Simulation summary

At the DFT-PBEsol level, rhombohedral ordered Mg<sub>0.5</sub>Zn<sub>0.5</sub>O (R-3m) shows an energy relative to the ordered C2/m structure of 3.926 meV atom⁻¹. According to DFT-PBEsol, orthorhombic Sr<sub>2</sub>HfZrO<sub>6</sub> (Pmna) (remark: doubtful: it includes the strain energy of another functional's geometry) has an energy relative to the ordered C2/m structure of -0.182 meV atom⁻¹.